Simulation summary

In the lab, ZrO2 (monoclinic, P21/c) shows a mean surface energy of 3.4 J/m² (surface enthalpy, anhydrous surface, averaged over facets, calorimetry on nanoparticles).
Task: estimate the SevenNet-0 (machine-learned potential) result for monoclinic ZrO2 (001) (5.2 Å thick layer).
Answer: surface energy 1.0 J/m²

Q: What does DFT (r2SCAN) give for Hf2GaSi (100) in Pmn21, orthorhombic (7.4 Å thick layer) (remark: doubtful: it includes the strain energy of another functional's geometry)?
A: The surface energy is 2.0 J/m².

Task: estimate the DFT-PBEsol result for HfTi3N4 (010) in C2/m, monoclinic (7.6 Å thick layer).
Answer: surface energy 3.0 J/m²

Q: What does DFT (LDA) give for the (11-20) surface of In2GaSb3 in P3m1 (9.0 Å film) (remark: doubtful: it includes the strain energy of another functional's geometry)?
A: The surface energy is 0.6 J/m².

Task: estimate the DFT (LDA) result for Te (100) in Cmmm, orthorhombic (6.8 Å thick layer).
Answer: surface energy 0.3 J/m²

Task: estimate the RPBE result for the (001) surface of fcc Yb in Fm-3m (16.1 Å film) (remark: doubtful: it includes the strain energy of another functional's geometry).
Answer: surface energy 0.4 J/m²

Task: estimate the MACE-MPA-0 (machine-learned potential) result for SrTiNi2Sb2 (11-20) in R3m, rhombohedral (4.3 Å thick layer).
Answer: surface energy 1.0 J/m²

Q: What does SevenNet-0 (machine-learned potential) give for the (001) surface of ZrRuP in Pnma (3.6 Å film)?
A: The surface energy is 1.7 J/m².

Task: estimate the DFT (r2SCAN) result for KHg2 (110) in Imma, orthorhombic (6.5 Å thick layer).
Answer: surface energy 0.3 J/m²

Q: What does SevenNet-l3i5 (machine-learned potential) give for a (100)-oriented surface of petříčekite (CuSe2) (12.4 Å thick layer)?
A: The surface energy is 0.2 J/m².

Task: estimate the PBE+D3 result for Sr2CuO3 (001) in Immm, orthorhombic (6.4 Å thick layer).
Answer: surface energy 0.8 J/m²

Q: What does DFT-PBE give for SrMgSeTe (11-20) in R3m, rhombohedral (4.3 Å thick layer)?
A: The surface energy is 0.3 J/m².

Q: What does DFT-PBE give for ZrSiO4 (100) in I-4m2, tetragonal (7.4 Å thick layer)?
A: The surface energy is 0.6 J/m².

Q: What does vdW-DF-cx give for Li2Sn5 (100) in P4/mbm, tetragonal (10.2 Å thick layer)?
A: The surface energy is 0.7 J/m².

Q: What does MEAM (force field) give for the (110) surface of Rh in Fm-3m (5.3 Å film)?
A: The surface energy is 2.9 J/m².

Q: What does DFT (r2SCAN) give for the (110) surface of Ru3Ni in Cmc21 (4.5 Å film) (remark: doubtful: it includes the strain energy of another functional's geometry)?
A: The surface energy is 3.2 J/m².

Q: What does DFT-PBE give for Ga3P2As (100) in I-4m2, tetragonal (3.9 Å thick layer) (remark: doubtful: it includes the strain energy of another functional's geometry)?
A: The surface energy is 0.5 J/m².

Q: What does DFT-PBEsol give for PtPdGeSi (100) in Pmn21, orthorhombic (5.4 Å thick layer)?
A: The surface energy is 1.5 J/m².

Task: estimate the PET-OMat-S (machine-learned potential) result for delta-NbNi3 (100) (8.4 Å thick layer).
Answer: surface energy 2.2 J/m²

Q: What does DFT-PBE give for Sr2H3I (11-20) in P-3m1, trigonal (4.2 Å thick layer)?
A: The surface energy is 0.4 J/m².

Q: What does WC give for the (100) surface of InGa2N3 in Cmc21 (9.9 Å film) (remark: doubtful: it includes the strain energy of another functional's geometry)?
A: The surface energy is 1.8 J/m².

Q: What does DFT-PBE give for InI (001) in Cmcm, orthorhombic (9.4 Å thick layer)?
A: The surface energy is 0.1 J/m².

Task: estimate the DFT-PBE result for GaAlAs2 (100) in Pmn21, orthorhombic (6.1 Å thick layer).
Answer: surface energy 0.7 J/m²

Task: estimate the WC result for Mo3Sn (0001) in P63/mmc, hexagonal (9.3 Å thick layer) (remark: doubtful: it includes the strain energy of another functional's geometry).
Answer: surface energy 1.6 J/m²

Q: What does EAM (force field) give for MgAl2 (0001) in P-3m1, trigonal (14.3 Å thick layer)?
A: The surface energy is 0.6 J/m².

Task: estimate the PET-OMat-S (machine-learned potential) result for InGaAl2N4 (100) in I-4, tetragonal (4.6 Å thick layer).
Answer: surface energy 2.0 J/m²

Q: What does PW91 give for GeSiN2O (001) in P21, monoclinic (9.6 Å thick layer) (remark: doubtful: it includes the strain energy of another functional's geometry)?
A: The surface energy is 1.5 J/m².

Task: estimate the DFT-PBE result for Hf2Ti7 (010) in Amm2, orthorhombic (6.8 Å thick layer) (remark: doubtful: it includes the strain energy of another functional's geometry).
Answer: surface energy 2.2 J/m²

Task: estimate the revPBE result for HfO2 (100) in P42/nmc, tetragonal (5.3 Å thick layer) (remark: doubtful: it includes the strain energy of another functional's geometry).
Answer: surface energy 1.5 J/m²

Q: What does MACE-MPA-0 (machine-learned potential) give for the (100) surface of MgZnO2 in Pmn21 (6.6 Å film)?
A: The surface energy is 1.1 J/m².

Task: estimate the DFT-PBE result for PdCd3 (111) in Pm-3m, cubic (7.2 Å thick layer) (remark: doubtful: it includes the strain energy of another functional's geometry).
Answer: surface energy 0.5 J/m²

Task: estimate the PET-OMAD-S (machine-learned potential) result for LaAlH6 (11-20) in R-3m, rhombohedral (9.7 Å thick layer).
Answer: surface energy 0.2 J/m²